Calculated properties

At the HSE12 level, VZr3Ti2N6 [P-3m1, No. 164] shows a volume of 10.4 Å³ per atom.
At the GGA-PBEsol level, Zn4P2IBr [I-4] (remark: doubtful) shows a hole eff. mass (directional harmonic avg.) of 0.333 m_e.
According to HSE06 hybrid DFT, Cu2AuBiSe4 [I-42m, No. 121] (remark: doubtful: the cell and its end members may not have kept one structure) has an energy relative to the composition-weighted average of Cu3BiSe4 and Au3BiSe4 in their I-42m forms of 4.728 meV atom⁻¹.
At the r²SCAN+SOC level, ordered LuCuSTe0.5Se0.5 [Cm, No. 8] shows a hole eff. mass (directional harmonic avg.) of 0.323 m_e.
At the BEEF-vdW level, ordered Mg0.75Hg0.25O [P-6m2, No. 187] shows a bulk modulus K of 99 GPa.
According to PET-MAD-S 1.6 (machine-learned potential), Sr2TeF2 [I4/mmm, No. 139] (remark: without LO-TO splitting) has a highest phonon wavenumber at q = 0 (without LO–TO splitting) of 298 cm⁻¹.
According to HSE12, potassium sulfhydrate [P2_1/m, No. 11] has a volume of 23.6 Å³ per atom.
According to r2SCAN meta-GGA, SC16 gallium monoarsenide ((111) in-plane biaxial strain of +1.5%) has an a-axis lattice constant of 7.014 Å, a crystallographic density Dx of 5.570 g/cm³, an average nearest-neighbor distance of 2.421 Å, a shortest Ga nearest-neighbour distance of 2.413 Å, a maximum first-shell bond length around gallium of 2.542 Å and a perpendicular strain ε⊥ along the (111) normal of -0.740 %. Measurements on unstrained GaAs (cubic, F-43m) find a density of 5.32 g/cm³ (298 K).
At the PET-OMat-S (machine-learned potential) level, ZrNb2C [Cmmm, No. 65] shows a volume of 16.5 Å³ per atom.
At the GGA-PBEsol level, CSi9 [I-4] shows a calculated energy gap of 0.65 eV.
At the r²SCAN+rVV10 level, SrRhSn [P4/nmm, No. 129] shows an electronic density of states near the Fermi level (within about 0.2 eV) of 0.716 states/eV per atom.
At the rVV10 level, Ta5Sn [Cmmm, No. 65] shows a volume of 19.1 Å³ per atom.
At the r2SCAN meta-GGA level, SrPd2Sn2 [I4/mmm, No. 139] shows an E_f of -0.73 eV/atom.
According to DD-RSH-CAM, In3PO7 [R3m] has a calculated energy gap of 5.69 eV.
According to r2SCAN meta-GGA, CaAgZn2 [R3m, No. 160] has an a-axis lattice constant of 4.413 Å, a unit cell dimension c of 15.10 Å, a crystallographic density Dx of 5.450 g/cm³ and an average nearest-neighbor distance of 2.705 Å.
According to r²SCAN+rVV10, YIr4In [F-43m, No. 216] has an electronic density of states near the Fermi level (within about 0.2 eV) of 0.965 states/eV per atom.
According to HSE06 hybrid DFT, SrGeCl6 [Fm-3m, No. 225] has a VRH Poisson's ratio of 0.343.
According to HISS, ordered W0.5Mo0.5Pt [Pmmm, No. 47] (using the WMoRh2 cell parameters) (remark: doubtful) has an average band velocity magnitude at EF of 4.657 10⁵ m/s.
At the r²SCAN+SOC level, RbSr2TlI6 [R3, No. 146] shows a calculated energy gap of 3.70 eV.
According to r2SCAN meta-GGA, ordered Sn0.25Si0.25Ge0.5 [Pmm2, No. 25] (uniaxial strain ε = -0.8% along [100]) has a strain-induced change in total energy of 0.664 meV atom⁻¹ and a σ_uniaxial (tensile > 0) of -0.978 GPa.
At the DFT-LDA level, TiOsCoGa [F-43m, No. 216] shows an electronic density of states near the Fermi level (within about 0.2 eV) of 0.249 states/eV per atom and an average band velocity magnitude at EF of 2.282 10⁵ m/s.
At the HSE06 hybrid DFT level, AlSb [P63/mmc] shows an average band velocity magnitude at EF of 9.767 10⁵ m/s.
According to PET-OMAD-S (machine-learned potential), MgMoPt6 [P4/mmm] (remark: without LO-TO splitting) has a highest phonon wavenumber at q = 0 (without LO–TO splitting) of 280 cm⁻¹.
According to r2SCAN meta-GGA, cesium hexafluoroiodate(V) [R-3m, No. 166] (remark: doubtful) has a hole eff. mass (directional harmonic avg.) of 3.358 m_e.
According to r²SCAN+SOC, Sr2Ca2Ru4SiGe3 [I4mm] (+1.6% biaxial strain in the (001) plane) has a volume of 22.0 Å³ per atom.
According to r2SCAN meta-GGA, Ga2AlP3 [I-4m2, No. 119] ((001) in-plane biaxial strain of +2%) has an a-axis lattice constant of 3.939 Å, a unit cell dimension c of 16.05 Å, a crystallographic density Dx of 3.459 g/cm³, an average nearest-neighbor distance of 2.379 Å, a shortest Al nearest-neighbour distance of 2.378 Å and a maximum first-shell bond length around aluminum of 2.378 Å.
According to GGA-PBEsol, potassium lanthanum sulfide [P6_3/mmc, No. 194] has a Debye temperature from elastic constants of 273.8 K.
According to GGA-PBEsol, MgNbZnNi [F-43m, No. 216] has a frequency of the lowest Γ-point optical mode (negative values denote imaginary frequencies) of 123.5 cm⁻¹, an e-ph coupling constant of 0.596 and an electron mean free path (EMFP) at room temperature of 2.592 nm.
According to DFT-LDA, SnBr3 [C2/m, No. 12] has a frequency of the lowest Γ-point optical mode (negative values denote imaginary frequencies) of 22.62 cm⁻¹.
According to GGA-PBEsol, Mg2Zn4SeS4Te [P3, No. 143] has a static dielectric constant κ of 9.1.
At the r2SCAN meta-GGA level, Pb2CrO4 [I4/mmm, No. 139] (using the Ba2CrO4 cell parameters) shows a frequency of the lowest Γ-point optical mode (negative values denote imaginary frequencies) of -123.3 cm⁻¹.
At the HSE06 hybrid DFT level, Ta3Fe3Ni3Al2Ga [Imm2] (remark: doubtful: it includes the strain energy of another functional's geometry) shows an energy relative to the composition-weighted average of TaFeNiAl and TaFeNiGa in their F-43m forms of -0.373 meV atom⁻¹.